Simulation summary

When a neutral germanium vacancy (V(Ge)) in CaCl2-type germanium dioxide (-1% biaxial (100) strain, 24-atom supercell, Ge-rich conditions) is calculated with DFT-PBEsol, the defect formation energy is 11.74 eV. We ran DFT-PBEsol on ZnCdSSe (space group R3m, rhombohedral) and found that its lattice constant a is 4.045 Å, its lattice constant c is 19.86 Å, its density is 5.115 g/cm³, its mean distance to the nearest neighbour is 2.397 Å and its shortest distance between two atoms is 2.312 Å.